First-principles data

At the DFT (r2SCAN) level, an O atom (bonded to 2 In and 1 Ga; 3.23 Å from the defect) at an O vacancy holding one H (charge +1; as H on metal; the missing O was bonded to 1 In, 1 Ga and 1 Zn; nearest metals Ga at 1.7 Å, Zn at 2.0 Å, In at 2.3 Å, Ga at 2.8 Å and Ga at 3.3 Å) in low-density a-InGaZnO₄ (ρ = 5.53 g/cm³) (remark: not checked against measurements; a learned potential made the glass; includes a lasting rearrangement of the glass; without the cell's charged background, about 0.2 eV higher per unit of positive charge; with the core hole its sign may differ) shows an initial-state O 1s binding-energy shift (relative to its element's mean in the defect-free film) of 0.50 eV and an initial-state O 1s binding-energy shift (relative to the same atom without the defect) of 0.32 eV.